DFT results

Y6Fe14Co8Al (Fm-3m)
functional: r²SCAN
crystallographic density D_x: 6.83 g cm⁻³
decomposition energy ΔE_d (compound minus competing phases): 75 meV per atom
energy of cohesion: 4.63 eV atom⁻¹
N(E_F): 0.54 per eV per atom

Rb2TcBr6 (Fm-3m)
functional: r2SCAN+rVV10
bulk modulus B_0: 18 GPa